DFT results

Y2Zn6Ga in P-3m1, No. 164 / r²SCAN / average volume per atom: 18 Å3/atom
Hf3TeSe2H3I3 in Cm, No. 8 / HSE06+D3 / mean separation ⟨d⟩ between tellurium and its 6 closest neighbors: 2.889 Å / mean separation ⟨d⟩ between selenium and its 6 closest neighbors: 2.714 Å
SrB2S4 in Cccm / PBEsol / bulk modulus K: 48 GPa
InPO4 (indium phosphate) in F-43m, No. 216 / r²SCAN / conduction-band effective mass: 0.52 m₀